{"formula": "Mn3Si", "sg": "Pmmn", "xc": "PET-OMat-S (machine-learned potential)", "remark": "without LO-TO splitting", "top zone-centre optical mode [cm⁻¹]": 364}
{"formula": "LiSr2RuO6", "sg": "I4/m", "xc": "DFT-PBEsol", "remark": "doubtful; without LO-TO splitting", "top zone-centre optical mode [cm⁻¹]": 735}
{"formula": "Li2SrSe2", "sg": "P-3m1", "xc": "MACE-MPA-0 (machine-learned potential)", "remark": "without LO-TO splitting", "top zone-centre optical mode [cm⁻¹]": 344}
{"formula": "Zr2ZnIn", "sg": "I4/mmm", "xc": "PET-OMat-S (machine-learned potential)", "remark": "without LO-TO splitting", "top zone-centre optical mode [cm⁻¹]": 192}
{"formula": "Au5Zn4Al", "sg": "P4/mmm", "xc": "PET-MAD-S 1.6 (machine-learned potential)", "remark": "doubtful: it relaxed to a cell whose proportions differ from the given one's by over 8%; without LO-TO splitting", "top zone-centre optical mode [cm⁻¹]": 248}
{"formula": "FeCo4", "sg": "R-3m", "xc": "MEAM (force field)", "remark": "without LO-TO splitting", "top zone-centre optical mode [cm⁻¹]": 304}
{"formula": "Ru3Pt2Ni", "sg": "P3m1", "xc": "SevenNet-l3i5 (machine-learned potential)", "remark": "without LO-TO splitting", "top zone-centre optical mode [cm⁻¹]": 255}
{"formula": "Pt2AgTe3", "sg": "P-3m1", "xc": "MACE-MPA-0 (machine-learned potential)", "remark": "without LO-TO splitting", "top zone-centre optical mode [cm⁻¹]": 181}